Simulation summary

CaPbNb₂O₆ (Amm2), uniaxially strained by -4.5% along [100] by PBEsol → average Poisson strain 1.443 %
LaLuO₃ (lanthanum lutetium oxide) (P3m1), uniaxially strained by -1% along [0001] by PBEsol → average Poisson strain 0.245 %